Calculated properties

crystal, space group, system, method, remark, result
AlAsInP, "Pmn21, no. 31", -, r2SCAN+rVV10, -, theoretical smallest direct gap 1.736 eV
Al5As2GaP4, "P3m1, no. 156", "Zn dopant on an Al site (site 1 of 5), 5% Zn doping", DFT (LDA), doubtful, net spin moment of the cell 0.422 μB; largest spin moment on one atom 0.033 μB
CoIn8, "P-62m, no. 189", -, PET-OMat-S (machine-learned potential), -, elastic constant C11 34.19 GPa; elastic constant C12 35.67 GPa; elastic constant C13 27.63 GPa; elastic constant C33 47.42 GPa; elastic constant C44 10.53 GPa
CGe2La2Mn2(010) surface, "C2/m, no. 12", d_slab = 8.2 Å, HISS, -, density of states within about 0.2 eV of the Fermi level 0.269 states/eV per atom; spin polarisation near the Fermi level 43.58 %; largest spin moment on one atom 3.476 μB
Al3CuPt4(100) surface, "Fmmm, no. 69", d_slab = 9.9 Å, SG4, -, work function 4.83 eV
Hf4GePN2, P-6m2, -, DFT (PBEsol), -, density of states within about 0.4 eV of the Fermi level 0.327 states/eV per atom
GaI3Na2, "Immm, no. 71", "S dopant on an I site (site 2 of 2), substituted fraction x = 1/27", DFT (PBEsol), -, net spin moment of the cell 0.962 μB; largest spin moment on one atom 0.092 μB
F6FeNb, "Fm-3m, no. 225", "neutral missing Nb atom, 32-atom simulation cell", r2SCAN+rVV10, -, net spin moment of the cell 17 μB; largest spin moment on one atom 3.808 μB
β-ITe, -, "Bi dopant on a Te site (5-fold site), substituted fraction x = 1/12", rVV10, -, net spin moment of the cell 1 μB; largest spin moment on one atom 0.241 μB
AlAsSZn(11-20) surface, "R3m, no. 160", d_slab = 9.8 Å, DFT (r2SCAN), -, surface energy 0.66 J/m2
Ca2P3Pt7Sc, "I-4m2, no. 119", -, optB86b-vdW, -, density of states within about 0.4 eV of the Fermi level 0.326 states/eV per atom
Cu2Pt3(10-10) surface, "P-3m1, no. 164", d_slab = 4.7 Å, hybrid DFT (HSE06), -, density of states within about 0.2 eV of the Fermi level 0.572 states/eV per atom